Calculated properties

formula  symmetry  system  theory  result
SrRuSn2  Cmcm, No. 63  (010)-oriented surface  DFT-r2SCAN  specific surface energy 0.69 J/m2
LiAgAu2Ti2O6  C2/m  -  DFT-r2SCAN  cell volume per atom 12.2 Å^3/atom
GdGe39AsSe32S7  P1, No. 1  -  DFT-HSE06  calculated band-gap energy 1.47 eV
Li4Sc3Zr7Ir8Cu3Sn6Sb4  Pm  (001) surface  DFT-r2SCAN  specific surface energy 1.39 J/m2